Simulation summary

At the GFN1-xTB (tight binding) level, hexagonal Nb2WMoS8 (#187) (remark: doubtful: it relaxed to a cell whose proportions differ from the given one's by over 8%) shows an average DOS within approximately ±0.4 eV of the Fermi level of 0.484 states/eV per atom.